Q: What does DFT (r2SCAN) give for an O atom (bonded to 2 In, 1 Ga and 1 Zn; 2.27 Å from the defect) at an O vacancy (charge +2; the missing O was bonded to 2 In, 1 Ga and 1 Zn; nearest metals In at 2.0 Å, Zn at 2.1 Å, Ga at 2.3 Å, In at 2.8 Å and In at 2.8 Å) in melt-quenched amorphous InGaZnO<sub>4</sub> (quench rate 3 K/ps) (remark: not checked against measurements; a learned potential made the glass; includes a lasting rearrangement of the glass; without the cell's charged background, about 0.2 eV higher per unit of positive charge; with the core hole its sign may differ)?
A: The O 1s binding energy shift without final-state effects, relative to the O average in the defect-free film is 0.04 eV and the initial-state oxygen 1s core-electron binding energy minus that of the same atom without the defect is 0.61 eV.

Task: estimate the rev-vdW-DF2//r²SCAN+rVV10 result for the etch step (*O)2Si(CH3)2 + HCl(g) → (*O)2SiCl(CH3) + CH4(g) (HCl replacing CH3) on amorphous SiO2 with 4.1 Si-CH3 per nm² (at the Si that starts bonded to O at 1.64, O at 1.65, C at 1.84 and C at 1.85 Å, whose 1.84 Å bond breaks, 1.45 nm² cell) (remark: not checked against measurements; may include the release of crowding strain; one patch of a glass that a learned potential made; one site of one small amorphous model).
Answer: reaction energy from separated reactants to separated products -1.28 eV, relative energy of the adsorbed product state (separated reactants = 0) -1.50 eV and desorption energy of the gas-phase product 0.22 eV